Simulation summary

* hydroxylated monoclinic HfO2(-111) with 2.3×10¹⁴ cm⁻² terminal and 2.3×10¹⁴ cm⁻² bridging OH groups, reaction O-H* + HfCl4 → O-HfCl3* + HCl (first ligand exchange), surface cell area 1.31 nm²: HSE06-D3(BJ)//r2SCAN+rVV10 (remark: r2SCAN+rVV10 missed its lab check on barriers) effective energy barrier including the desorption step (largest climb from any state to any later state) 1.27 eV
* 4H-SiC(0001) slab whose top-layer Si atoms are each capped with a single H, etch step (*C)3Si• + CF3I(g) → (*C)3SiI + CF3(g) (the dangling bond taking I from CF3I), 0.98 nm² supercell: HSE06-D3(BJ)//r2SCAN+rVV10 with a ωB97M-V cluster correction (remark: r2SCAN+rVV10 missed its lab check on barriers; no saddle was found; on the hexagonally stacked one of this polytype's two terraces; semilocal DFT tends to lower or remove radicals' barriers) overall Ea (max. rise from any state to a later one, incl. desorption) 0.08 eV
* outdiffusion of atomic fluorine at the cobalt/silicon-terminated CoSi2(110) surface, F coverage 9.9 nm⁻² (8 per cell), least strongly bound atom, lowest-energy site at depth 2.15–4.3 Å → lowest-energy subsurface site at depth ≤ 2.15 Å, others stay on the surface: BEEF-vdW on rescaled rev-vdW-DF2 geometries (remark: not checked against measurements; the shallow and deep sites lie at nearly one depth; the layer reconstructs the surface, and other reconstructions may be lower; a host atom moved far off its site) energy barrier for the entire pathway, neglecting zero-point vibrational energy 0.61 eV
* amorphous InGaZnO4 with an OH coverage of 6.9 nm⁻², etch step *Zn + *OH + HBr(g) → *Zn-Br + H2O(g) (HBr turning OH into H2O, with its Br going to Zn), surface unit cell of 1.16 nm²: r2SCAN+rVV10 (remark: not checked against measurements; a higher saddle may lie on the way; no saddle was found; one patch of a glass that a learned potential made; the surface is metastable, as it has a lower form) overall activation barrier including product desorption (maximum energy increase from any state to a subsequent one) 0.29 eV
* LaF3(0001) facet, ligand transfer F* + BBr3 → Br* + BFBr2, which hands Br to a top La atom (originally bonded to 9 F), surface unit cell of 1.33 nm²: rev-vdW-DF2//r2SCAN+rVV10 (remark: r2SCAN+rVV10 missed its lab check on barriers; a lower path may exist; a more strongly bound state lies off this path) overall activation barrier including product desorption (maximum energy increase from any state to a subsequent one) 1.02 eV
* Re(0001) whose terrace holds 3.8 F atoms per nm², etch step *ReF4 + *F → ReF5(g) (the Re is an adatom, and takes F from the terrace), surface unit cell of 1.05 nm²: rev-vdW-DF2//r2SCAN+rVV10 (remark: not checked against measurements; the open-shell product is less sure) overall activation barrier including product desorption (maximum energy increase from any state to a subsequent one) 3.62 eV
* α-cristobalite SiO2(101) surface with 4.9 single silanol groups/nm², reaction O-H* + Pd(acac)2 → O-Pd(acac)* + Hacac (first ligand exchange), 1.63 nm² surface cell: HSE06-D3(BJ)//r2SCAN+rVV10 with a ωB97M-V cluster correction (remark: r2SCAN+rVV10 missed its lab check on barriers; the path ends above the lowest product, and the step's own rise may be far lower) overall Ea (max. rise from any state to a later state, incl. desorption) 2.59 eV
* 5-fold site of α-AlF3(01-12), ligand transfer F* + AlCl(CH3)2 → Cl* + AlF(CH3)2, which hands Cl to a top Al atom (originally bonded to 5 F; already with 2 Cl in place of as many F), surface unit cell of 1.92 nm²: r2SCAN+rVV10 (remark: this method missed its lab check on barriers; a higher saddle may lie on the way; a lower path may exist; other bonds change too; the barrier may be largely the molecule's release from another site; the ligand ends on another atom) overall activation barrier including product desorption (maximum energy increase from any state to a subsequent one) 2.83 eV